Relaxed structures from a DFT study of these cases:
- tricarbonyl(trimethylenemethane)ruthenium adsorbed on a full inhibitor layer of butylphosphonic acid (bound by BuPO3H2 + OH* → PC4H10O3* + H2O; 3.8 per nm²) on a disordered RuO2 layer on Ru(0001), with 3.8 OH per nm² (a model of ruthenium's native oxide)
- the reaction [C4H11O3P]* + Ru(tmm)(CO)3 → [C4H11O3P]Ru(tmm)(CO)2* + CO (Ru(tmm)(CO)3 = tricarbonyl(trimethylenemethane)ruthenium) at a full inhibitor layer of butylphosphonic acid (bound by BuPO3H2 + OH* → PC4H10O3* + H2O; 3.8 per nm²) on a disordered RuO2 layer on Ru(0001), with 3.8 OH per nm² (a model of ruthenium's native oxide)
- the reaction Ru(tmm)(CO)3 → Ru(tmm)(CO)2* + CO (Ru(tmm)(CO)3 = tricarbonyl(trimethylenemethane)ruthenium) at a full inhibitor layer of butylphosphonic acid (bound by BuPO3H2 + OH* → PC4H10O3* + H2O; 3.8 per nm²) on a disordered RuO2 layer on Ru(0001), with 3.8 OH per nm² (a model of ruthenium's native oxide)
- tricarbonyl(trimethylenemethane)ruthenium adsorbed on a full inhibitor layer of butylphosphonic acid (bound by BuPO3H2 + OH* → PC4H10O3* + H2O; 3.8 per nm²), less one molecule per cell, on a disordered RuO2 layer on Ru(0001), with 3.8 OH per nm² (a model of ruthenium's native oxide)
- the reaction [C4H11O3P]* + Ru(tmm)(CO)3 → [C4H11O3P]Ru(tmm)(CO)2* + CO (Ru(tmm)(CO)3 = tricarbonyl(trimethylenemethane)ruthenium) at a full inhibitor layer of butylphosphonic acid (bound by BuPO3H2 + OH* → PC4H10O3* + H2O; 3.8 per nm²), less one molecule per cell, on a disordered RuO2 layer on Ru(0001), with 3.8 OH per nm² (a model of ruthenium's native oxide)
- the reaction Ru(tmm)(CO)3 → Ru(tmm)(CO)2* + CO (Ru(tmm)(CO)3 = tricarbonyl(trimethylenemethane)ruthenium) at a full inhibitor layer of butylphosphonic acid (bound by BuPO3H2 + OH* → PC4H10O3* + H2O; 3.8 per nm²), less one molecule per cell, on a disordered RuO2 layer on Ru(0001), with 3.8 OH per nm² (a model of ruthenium's native oxide)
- the reaction O-H* + Ru(tmm)(CO)3 → O-Ru(CO)3(tmm·H)* (Ru(tmm)(CO)3 = tricarbonyl(trimethylenemethane)ruthenium) at a full inhibitor layer of butylphosphonic acid (bound by BuPO3H2 + OH* → PC4H10O3* + H2O; 3.8 per nm²), less one molecule per cell, on a disordered RuO2 layer on Ru(0001), with 3.8 OH per nm² (a model of ruthenium's native oxide)

They can include metastable forms and reference structures, such as a clean host or a free molecule. Learned potentials proposed many of the starting structures, and made any amorphous part.

A slab (C31H66O50P6Ru92, net moment 3 μB), relaxed in r2SCAN+rVV10 with the first 25 atoms held:
245
Lattice="13.485 0 0 -6.7425 11.6784 0 0 0 32.5" pbc="T T F"
Ru 1.348 0.779 6
Ru 4.045 0.779 6
Ru 6.742 0.779 6
Ru 9.439 0.779 6
Ru 12.136 0.779 6
Ru 0 3.114 6
Ru 2.697 3.114 6
Ru 5.394 3.114 6
Ru 8.091 3.114 6
Ru 10.788 3.114 6
Ru -1.349 5.45 6
Ru 1.348 5.45 6
Ru 4.045 5.45 6
Ru 6.742 5.45 6
Ru 9.439 5.45 6
Ru -2.697 7.786 6
Ru 0 7.786 6
Ru 2.697 7.786 6
Ru 5.394 7.786 6
Ru 8.091 7.786 6
Ru -4.046 10.121 6
Ru -1.349 10.121 6
Ru 1.348 10.121 6
Ru 4.045 10.121 6
Ru 6.742 10.121 6
Ru 5.386 1.564 8.022
Ru -1.342 3.915 8.033
Ru 1.351 3.896 8.039
Ru 9.421 3.88 8
Ru -2.675 6.23 8.035
Ru -4.041 8.536 8.013
Ru 1.344 8.574 8.046
Ru 6.739 8.557 8.011
Ru -5.377 10.915 8.029
Ru -2.696 10.896 8.043
Ru 5.383 10.922 8.045
Ru 0.012 1.544 8.056
Ru 10.797 1.549 8.051
Ru 2.687 1.574 8.088
Ru 8.092 1.575 8.074
Ru 4.042 3.887 8.064
Ru 6.741 3.893 8.053
Ru -0.02 6.236 8.053
Ru 2.718 6.227 8.054
Ru 5.396 6.218 8.071
Ru 8.067 6.244 8.05
Ru -1.346 8.572 8.065
Ru 4.067 8.591 8.065
Ru -0.007 10.866 8.058
Ru 2.693 10.879 8.096
Ru 10.729 3.095 10.033
Ru 9.418 5.437 10.017
Ru 6.788 10.261 10.037
Ru 6.728 0.73 10.09
Ru 4.074 0.852 10.132
Ru 5.412 3.076 10.111
Ru -0.049 3.185 10.053
Ru 1.343 5.509 10.061
Ru 5.381 7.707 10.145
Ru -2.696 7.784 10.104
Ru -0.008 7.782 10.135
Ru 2.747 7.779 10.096
Ru 8.169 7.805 10.112
Ru -4.047 10.099 10.054
Ru 1.335 0.812 10.193
Ru 9.468 0.861 10.157
Ru 12.19 0.855 10.179
Ru 2.611 3.148 10.221
Ru 8.046 3.058 10.224
Ru 4.08 5.423 10.161
Ru 6.749 5.448 10.153
Ru -1.321 5.452 10.234
Ru 1.251 10 10.194
Ru -1.364 10.094 10.196
Ru 4.223 10.077 10.248
O 2.631 10.767 11.376
O 9.462 2.548 11.556
O -0.702 4.119 11.77
O 9.477 5.185 11.915
O 6.996 0.305 12.001
O 4.121 1.19 12.045
O 2.973 7.893 12.048
O -2.344 10.106 12.049
O 12.096 1.248 12.144
O 1.298 5.866 12.09
O 5.374 7.58 12.076
O 8.529 7.799 12.112
O 5.041 10.028 12.146
O 1.294 0.967 12.208
O 2.144 3.304 12.157
O 6.668 5.468 12.182
Ru 6.761 8.934 12.211
Ru -3.934 11.433 12.231
O 4.032 5.208 12.349
Ru 6.471 11.387 12.311
Ru 6.864 2.136 12.431
Ru 4.055 3.153 12.435
Ru -0.173 7.36 12.674
Ru -2.869 8.154 12.656
Ru -2.211 5.374 12.772
Ru 1.879 9.357 12.792
O -5.477 10.279 12.816
Ru -0.515 10.37 12.848
Ru 0.713 4.28 13.147
Ru 8.241 6.025 13.139
O 5.785 3.269 13.251
Ru 2.77 6.437 13.314
Ru 8.885 2.716 13.498
Ru 5.335 6.274 13.48
O 10.821 3.678 13.58
O -1.256 8.624 13.632
O 10.025 1.21 13.654
O -0.556 5.715 13.781
O -3.353 6.611 13.76
O 1.352 7.743 13.851
Ru 11.741 2.003 13.966
O -0.123 2.898 14.027
O 0.914 10.373 14.001
O 5.673 0.368 14.095
O 8.236 4.418 14.054
O 6.934 7.139 14.065
O 3.404 9.686 14.198
O -3.476 11.338 14.24
O 12.583 0.151 14.499
O 3.836 2.113 14.561
O 2.145 4.819 14.633
O 3.985 7.258 14.72
P 4.34 0.677 14.779
H 2.065 0.17 14.963
O 5.407 5.058 15.168
H 3.064 11.438 15.199
P 3.747 8.723 15.345
O 1.368 0.632 15.545
O 8.512 2.292 15.502
H -2.875 9.439 15.575
O 7.154 10.012 15.626
H 3.041 2.705 15.675
P 6.8 11.51 15.679
H -0.301 4.086 15.835
H 6.252 9.471 15.767
O 11.047 2.316 15.885
O 9.721 0.105 16.113
H 7.113 2.928 16.145
H 8.245 5.329 16.061
O 4.98 9.088 16.103
P 1.969 4.55 16.165
H 6.648 7.485 16.238
H 1.755 7.744 16.21
H -0.702 10.513 16.239
P 9.704 1.671 16.271
H 1.753 9.491 16.311
O 2.508 3.129 16.45
H -1.01 7.986 16.407
C 4.524 0.349 16.53
P 6.017 4.783 16.53
H -0.068 5.676 16.521
H 8.355 7.626 16.529
C 2.366 8.602 16.49
C 0.24 4.628 16.609
C -2.558 9.475 16.621
O 6.337 3.243 16.671
H -2.591 7.31 16.814
C -1.611 10.652 16.836
H 5.181 1.151 16.879
C 7.562 5.646 16.852
C 7.436 7.175 16.917
H 3.555 0.481 17.023
O 2.71 5.588 17.007
C -1.916 8.149 17
H 12.552 1.329 17.199
H -3.475 9.639 17.201
C 12.855 0.282 17.255
H 3.74 5.375 17.269
H 5.21 11.355 17.37
O 5.005 5.09 17.651
H 7.958 5.236 17.785
H -1.153 3.674 17.911
H -1.284 10.658 17.883
C 9.461 1.883 18.029
C -0.127 4.052 17.987
C 2.772 8.51 17.958
H 3.439 7.658 18.113
H -1.634 8.133 18.057
H 7.494 0.994 18.212
H 9.136 2.914 18.2
H 0.499 3.181 18.212
H 6.742 8.745 18.181
H 3.343 9.399 18.243
H 1.217 0.736 18.264
C 7.131 7.731 18.301
C 0.362 0.069 18.403
H 0.894 7.591 18.416
H -5.985 10.727 18.378
H 2.078 11.54 18.419
H 10.452 1.783 18.487
H 4.331 2.2 18.551
C 8.489 0.877 18.657
H 6.315 7.154 18.741
H -4.381 8.427 18.844
C 1.538 8.367 18.839
H 0.953 9.295 18.797
H -0.71 5.904 18.889
C -0.058 5.055 19.128
H 2.557 3.743 19.157
H 0.954 5.458 19.206
C 8.335 7.755 19.233
H 8.794 6.77 19.342
H 4.489 11.132 19.447
C 4.798 2.358 19.514
C 13.206 0.332 19.765
H -0.656 1.362 19.791
H 5.617 1.705 19.784
Ru 5.211 4.555 19.837
C -3.358 10.918 19.924
C 7.071 4.511 20.007
C 3.056 3.926 20.1
H 5.687 10.003 20.075
C 5.344 11.039 20.122
C 8.404 1.043 20.171
H 8.062 8.099 20.234
O 8.199 4.447 20.257
H 2.349 7.027 20.325
C 1.879 8.013 20.278
H 7.959 2.012 20.406
H -1.515 4.077 20.402
H -0.124 11.501 20.388
H 0.506 0.277 20.525
C 4.042 2.996 20.536
C -0.484 4.44 20.453
O -2.606 10.351 20.542
H 9.418 1.068 20.586
C 5.09 6.258 20.63
H 0.156 3.595 20.716
H 2.59 8.722 20.71
H 1.376 10.643 20.716
H 2.511 4.499 20.84
C 0.87 11.602 20.831
H 0.989 7.995 20.911
H 4.976 11.22 21.134
O 5.042 7.231 21.246
H -0.43 5.166 21.266
C 4.83 3.456 21.653
H 7.48 0.105 21.899
H 5.661 2.844 21.985
H 4.338 4.028 22.432

A slab (C30H66O49P6Ru92, net moment 2.4 μB), relaxed in r2SCAN+rVV10 with the first 25 atoms held:
243
Lattice="13.485 0 0 -6.7425 11.6784 0 0 0 32.5" pbc="T T F"
Ru 1.348 0.779 6
Ru 4.045 0.779 6
Ru 6.742 0.779 6
Ru 9.439 0.779 6
Ru 12.136 0.779 6
Ru 0 3.114 6
Ru 2.697 3.114 6
Ru 5.394 3.114 6
Ru 8.091 3.114 6
Ru 10.788 3.114 6
Ru -1.349 5.45 6
Ru 1.348 5.45 6
Ru 4.045 5.45 6
Ru 6.742 5.45 6
Ru 9.439 5.45 6
Ru -2.697 7.786 6
Ru 0 7.786 6
Ru 2.697 7.786 6
Ru 5.394 7.786 6
Ru 8.091 7.786 6
Ru -4.046 10.121 6
Ru -1.349 10.121 6
Ru 1.348 10.121 6
Ru 4.045 10.121 6
Ru 6.742 10.121 6
Ru 5.386 1.563 8.02
Ru -1.342 3.916 8.035
Ru 1.349 3.892 8.038
Ru 6.741 3.884 8.045
Ru 9.422 3.883 8.005
Ru -2.677 6.231 8.036
Ru -0.024 6.238 8.047
Ru 8.074 6.245 8.044
Ru -4.042 8.539 8.017
Ru 1.349 8.574 8.044
Ru 6.738 8.555 8.016
Ru -5.375 10.92 8.026
Ru -2.697 10.897 8.043
Ru 5.38 10.922 8.042
Ru 0.014 1.546 8.058
Ru 2.687 1.573 8.09
Ru 8.093 1.572 8.074
Ru 10.796 1.552 8.05
Ru 4.042 3.89 8.07
Ru 2.724 6.225 8.057
Ru 5.39 6.22 8.07
Ru -1.349 8.574 8.064
Ru 4.069 8.588 8.066
Ru -0.007 10.865 8.059
Ru 2.695 10.877 8.099
Ru 10.727 3.098 10.036
Ru 9.414 5.444 10.029
Ru 1.333 5.509 10.047
Ru 6.788 10.27 10.024
Ru 6.728 0.727 10.088
Ru 4.073 0.859 10.139
Ru 5.412 3.075 10.108
Ru -0.052 3.189 10.06
Ru 6.762 5.427 10.12
Ru -2.701 7.781 10.111
Ru -0.007 7.787 10.119
Ru 2.753 7.771 10.099
Ru 8.168 7.806 10.116
Ru -4.05 10.108 10.057
Ru 1.336 0.818 10.214
Ru 9.472 0.856 10.157
Ru 12.186 0.855 10.174
Ru 8.048 3.045 10.221
Ru 2.607 3.156 10.217
Ru 4.089 5.429 10.183
Ru -1.324 5.459 10.232
Ru 5.399 7.702 10.16
Ru 1.252 10 10.193
Ru -1.363 10.092 10.199
Ru 4.229 10.069 10.247
O 2.642 10.758 11.372
O 9.46 2.543 11.557
O -0.748 4.131 11.767
O 9.408 5.181 11.939
O 6.992 0.291 11.993
O 4.125 1.236 12.049
O 1.207 5.891 12.041
O -2.359 10.113 12.037
O 12.097 1.268 12.136
O 6.745 5.32 12.108
O 5.505 7.53 12.11
O 2.955 7.838 12.058
O 8.472 7.779 12.129
O 5.06 10.035 12.136
O 1.302 1.01 12.223
O 2.142 3.357 12.151
Ru 6.783 8.972 12.199
Ru -3.921 11.467 12.229
Ru 6.489 11.416 12.303
Ru 4.052 3.212 12.432
O 4.086 5.253 12.439
Ru 6.877 2.116 12.452
Ru -0.244 7.375 12.645
Ru -2.925 8.157 12.664
Ru -2.275 5.382 12.779
Ru 1.874 9.336 12.793
O -5.451 10.307 12.788
Ru -0.525 10.361 12.842
Ru 0.684 4.312 13.138
Ru 8.155 6.019 13.2
O 5.769 3.244 13.252
Ru 2.65 6.399 13.292
Ru 8.88 2.692 13.507
Ru 5.641 6.216 13.495
O 10.026 1.194 13.643
O 10.804 3.672 13.587
O -1.303 8.631 13.622
O -0.604 5.724 13.766
O -3.42 6.615 13.777
O 1.28 7.744 13.827
Ru 11.744 2.005 13.96
O -0.129 2.92 14.048
O 0.923 10.372 13.986
O 5.68 0.376 14.092
O 8.248 4.385 14.099
O 3.443 9.579 14.173
O -3.462 11.337 14.238
O 7.108 7.157 14.34
O 12.587 0.137 14.468
O 3.835 2.105 14.597
O 2.108 4.816 14.644
O 4.062 7.127 14.574
P 4.351 0.672 14.792
H 2.072 0.144 14.967
O 5.593 5.028 15.172
H 3.098 11.365 15.165
P 3.826 8.563 15.264
O 1.361 0.588 15.545
O 8.516 2.222 15.503
H -2.738 9.468 15.513
O 7.168 9.961 15.536
P 6.8 11.449 15.641
H 3.007 2.657 15.662
H 6.286 9.367 15.684
H -0.329 4.189 15.835
O 11.05 2.259 15.893
H -0.677 8.14 16.049
O 5.072 8.905 16.018
O 9.746 0.028 16.079
H 8.367 5.323 16.133
H 7.156 2.863 16.181
P 1.954 4.518 16.174
H 1.852 7.572 16.182
H 1.83 9.32 16.222
H -0.57 10.613 16.239
P 9.713 1.592 16.259
O 2.437 3.077 16.425
C 2.456 8.445 16.426
C 4.545 0.318 16.539
H -2.152 7.259 16.452
C -2.346 9.422 16.532
C 0.235 4.662 16.637
P 6.132 4.754 16.564
H -0.018 5.728 16.6
H 8.332 7.592 16.596
O 6.398 3.204 16.718
C -1.552 8.137 16.706
C -1.499 10.659 16.819
H 5.144 1.153 16.915
H 3.564 0.376 17.021
O 2.755 5.518 17.009
C 7.692 5.56 16.959
H 6.656 7.472 17.056
C 12.84 0.163 17.225
H 12.574 1.222 17.216
H 3.786 5.318 17.238
H -3.227 9.426 17.187
C 7.648 7.07 17.271
H 5.175 11.261 17.302
O 5.079 5.091 17.634
H -1.198 8.025 17.735
H 8.072 5.004 17.82
H -1.17 3.62 17.861
C 2.867 8.412 17.894
H -1.201 10.649 17.874
C 9.443 1.761 18.018
C -0.165 4.037 17.986
H 7.445 0.931 18.103
H 3.556 7.584 18.08
H 3.413 9.326 18.147
H 9.147 2.797 18.213
H 0.485 3.187 18.222
H 1.217 0.471 18.259
H 7.387 10.486 18.307
H 1.984 11.431 18.333
H 1.025 7.447 18.39
C -6.42 11.53 18.372
H 10.417 1.614 18.498
H 4.207 2.253 18.541
C 8.417 0.771 18.585
H -3.331 7.661 18.557
C 8.011 7.391 18.72
H 1.014 9.17 18.677
C 1.634 8.27 18.776
H -0.869 5.84 18.905
H 9.683 5.998 18.89
H 7.846 8.46 18.892
H 2.511 3.891 19.123
C -0.185 5.019 19.15
C -4.041 7.043 19.104
H 0.804 5.467 19.273
H 7.315 6.874 19.383
H 4.397 11.08 19.381
C 4.672 2.389 19.51
C 13.174 0.106 19.739
H -0.613 1.158 19.806
H 5.448 1.69 19.791
Ru 5.202 4.56 19.825
H 5.509 9.825 19.925
C 7.051 4.414 20.047
C 5.243 10.879 20.043
C 8.269 0.903 20.097
C 3.011 4.05 20.07
H -3.872 7.195 20.172
C 1.971 8.005 20.235
H -0.328 11.45 20.205
H 7.86 1.885 20.336
H -1.623 3.924 20.348
O 8.165 4.302 20.341
H 2.482 7.046 20.336
C -0.622 4.353 20.446
C 3.94 3.071 20.52
H -6.284 11.641 20.504
H 9.262 0.867 20.559
C 5.157 6.286 20.574
H 2.642 8.768 20.639
H 1.112 10.507 20.572
H 0.064 3.547 20.72
C 0.65 11.487 20.692
H 2.489 4.654 20.803
H 1.073 7.978 20.857
H 4.893 11.02 21.067
O 5.143 7.28 21.156
H -0.648 5.065 21.272
C 4.738 3.497 21.644
H 0.483 11.649 21.758
H 5.53 2.844 21.99
H 4.266 4.099 22.412

A slab (C27H57O48P5Ru92, net moment 1.5 μB), relaxed in r2SCAN+rVV10 with the first 25 atoms held:
229
Lattice="13.485 0 0 -6.7425 11.6784 0 0 0 35" pbc="T T F"
Ru 1.348 0.779 6
Ru 4.045 0.779 6
Ru 6.742 0.779 6
Ru 9.439 0.779 6
Ru 12.136 0.779 6
Ru 0 3.114 6
Ru 2.697 3.114 6
Ru 5.394 3.114 6
Ru 8.091 3.114 6
Ru 10.788 3.114 6
Ru -1.349 5.45 6
Ru 1.348 5.45 6
Ru 4.045 5.45 6
Ru 6.742 5.45 6
Ru 9.439 5.45 6
Ru -2.697 7.786 6
Ru 0 7.786 6
Ru 2.697 7.786 6
Ru 5.394 7.786 6
Ru 8.091 7.786 6
Ru -4.046 10.121 6
Ru -1.349 10.121 6
Ru 1.348 10.121 6
Ru 4.045 10.121 6
Ru 6.742 10.121 6
Ru 5.388 1.554 8.032
Ru 10.79 1.551 8.047
Ru -1.345 3.914 8.038
Ru 1.349 3.896 8.032
Ru 6.738 3.89 8.035
Ru 9.428 3.888 7.999
Ru -2.675 6.238 8.032
Ru -0.02 6.241 8.043
Ru -4.041 8.538 8.03
Ru 6.742 8.555 8.013
Ru -5.374 10.915 8.03
Ru 5.382 10.916 8.03
Ru 0.015 1.546 8.051
Ru 8.091 1.549 8.067
Ru 2.687 1.565 8.086
Ru 4.034 3.899 8.056
Ru 2.724 6.234 8.054
Ru 5.404 6.211 8.071
Ru 8.072 6.25 8.06
Ru -1.347 8.582 8.077
Ru 1.351 8.579 8.05
Ru 4.069 8.585 8.061
Ru -2.697 10.893 8.053
Ru -0.012 10.872 8.085
Ru 2.69 10.879 8.089
Ru 10.712 3.09 10.043
Ru 1.349 5.517 10.047
Ru 9.433 5.453 10.028
Ru 6.787 10.248 10.014
Ru 6.722 0.742 10.126
Ru 4.067 0.855 10.146
Ru 12.186 0.858 10.147
Ru 5.381 3.099 10.075
Ru 8.064 3.055 10.133
Ru -0.041 3.183 10.052
Ru 6.768 5.369 10.133
Ru 5.431 7.695 10.143
Ru -2.692 7.784 10.133
Ru 0.013 7.779 10.13
Ru 2.766 7.777 10.103
Ru -4.058 10.106 10.081
Ru 1.316 0.813 10.2
Ru 9.457 0.861 10.157
Ru 2.626 3.149 10.182
Ru 4.099 5.446 10.158
Ru -1.31 5.452 10.218
Ru 8.172 7.823 10.157
Ru 1.24 10.01 10.219
Ru 4.218 10.072 10.215
Ru -1.361 10.108 10.263
O 2.638 10.782 11.366
O 9.397 2.508 11.577
O -0.693 4.16 11.749
O 9.484 5.159 11.922
O 6.893 0.633 12.09
O 4.071 1.206 12.07
O 12.074 1.307 12.075
O 2.205 3.379 12.13
O 1.302 5.923 12.052
O 5.674 7.345 12.069
O 3.069 7.876 12.058
O 4.995 10.027 12.087
O -2.361 10.194 12.066
O 1.258 1.022 12.213
O 6.903 4.868 12.249
O 8.415 7.768 12.184
Ru 6.707 8.949 12.219
Ru 6.459 11.435 12.273
Ru -3.975 11.471 12.271
Ru 4.099 3.18 12.397
Ru 7.016 2.549 12.474
O 4.207 5.225 12.468
Ru -0.129 7.423 12.641
Ru -2.899 8.222 12.639
Ru -2.191 5.389 12.749
Ru 1.936 9.368 12.793
O -5.531 10.312 12.782
Ru -0.495 10.542 12.862
Ru 0.756 4.338 13.12
Ru 8.287 5.924 13.216
Ru 2.77 6.428 13.289
O 5.524 2.823 13.463
Ru 5.813 5.993 13.475
O -1.232 8.696 13.524
Ru 8.947 2.701 13.623
O 10.914 3.663 13.575
O 10.109 1.211 13.721
O -0.533 5.771 13.715
O -3.352 6.647 13.721
O 1.393 7.758 13.826
Ru 11.848 2.001 13.94
O 0.995 10.462 13.94
O -0.027 2.921 13.984
O -3.685 11.237 14.247
O 12.707 0.205 14.273
O 8.531 4.404 14.278
O 6.024 9.036 14.287
O 3.487 9.524 14.349
O 5.52 0.059 14.356
O 4.363 7.113 14.474
O 2.135 4.862 14.6
H 7.126 7.801 14.598
H 5.33 11.219 14.578
O 7.243 6.824 14.672
P 4.632 8.648 14.83
O 5.76 4.702 15.026
P 4.174 0.244 15.083
O 3.906 1.719 15.349
H 2.925 11.343 15.41
O 8.783 2.3 15.633
H -0.504 4.434 15.698
H -1.552 9.312 15.809
O 11.356 2.159 15.899
H 2.712 2.551 15.936
P 1.808 4.614 16.146
H 5.038 2.541 16.19
H 0.963 8.758 16.178
O 9.887 0.057 16.275
P 9.971 1.637 16.343
O 1.96 3.082 16.356
H -0.083 6.007 16.362
H 0.145 11.105 16.405
P 5.967 4.521 16.524
H 8.328 4.508 16.472
C 0.075 4.929 16.476
C 4.786 8.721 16.616
H 5.454 10.79 16.683
C -2.576 11.031 16.659
O 5.662 3.015 16.824
H 6.744 9.612 16.777
C -1.582 9.869 16.751
H -3.61 10.7 16.796
H 7.761 6.949 16.899
H 5.141 7.738 16.94
O 2.666 5.499 16.988
H 3.775 8.837 17.018
C 5.724 9.823 17.115
C -0.181 10.343 17.12
C 7.592 4.819 17.215
H 4.025 5.447 17.168
C 0.835 9.212 17.165
H 4.368 0.09 17.444
O 5.065 5.447 17.37
H -1.931 9.162 17.512
H 1.81 9.58 17.49
H -3.482 6.177 17.557
C 7.857 6.236 17.72
H -1.52 4.383 17.764
C -0.428 4.435 17.838
H 0.532 8.425 17.861
H 7.682 1.801 18.047
H -0.09 3.407 18.005
C 9.834 1.958 18.089
H 7.658 4.115 18.053
H -0.235 10.837 18.097
H 9.931 3.042 18.211
H -4.152 8.524 18.224
C 9.248 6.361 18.331
H 7.106 6.508 18.465
H 8.492 0.362 18.627
H 10.699 1.501 18.581
C 5.699 9.953 18.633
H 13.178 0.315 18.658
C 8.512 1.454 18.671
H -0.353 6.348 18.806
H -5.793 10.779 18.857
C -0.068 5.313 19.028
C -4.019 7.728 18.963
H 4.677 10.183 18.954
O 3.335 2.82 19.109
H 9.38 5.581 19.091
H 5.95 8.987 19.087
C 6.661 11.028 19.12
H 1.015 5.32 19.182
O 3.295 7.48 19.412
H -3.016 7.827 19.383
C 3.61 3.677 19.813
H 8.747 7.901 19.768
H 6.138 1.983 19.98
C 3.586 6.547 20.005
C 8.298 1.924 20.105
H -1.868 4.848 20.138
H 8.427 3.01 20.151
H 6.614 11.152 20.204
C -0.785 4.844 20.287
H -0.493 3.822 20.546
H 6.773 0.469 20.623
C 6.914 1.553 20.62
O 7.06 5.108 20.656
H 9.072 1.496 20.752
C 5.919 5.08 20.769
Ru 4.045 5.038 21.094
H -0.567 5.481 21.144
H 6.75 1.917 21.636
H 1.581 4.032 22.138
C 2.148 4.942 22.285
H 1.579 5.864 22.271
H 3.61 2.757 22.754
C 4.126 3.7 22.888
C 3.354 4.893 23.049
C 4.111 6.107 23.062
H 3.58 7.051 23.066
H 5.103 3.645 23.353
H 5.087 6.108 23.53
